one-shot HSE06 on r2SCAN+rVV10 orbitals and geometries predicts that a vacuum-separated Hf₀.₅Zr₀.₅O₂ (100) slab containing 6 cation planes and constructed from the nonpolar orthorhombic structure (space group Pbcn) (indices based on a 4.9 × 5.7 × 5.2 Å unit cell, alternating Hf/Zr layers, 1 substitution(s) of 2 F for one O per 30 Å² on each side) (remark: not checked against measurements) has a surface energy (mean of both faces, relative to the crystal and free HF and H2O at 0 K) of 0.41 J/m2, a formation energy relative to bulk monoclinic P21/c and gas-phase HF and H₂O at 0 K of 209.0 meV per cation and a ΔE_bulk of the parent phase relative to the m-phase (P21/c) of 82.2 meV per cation.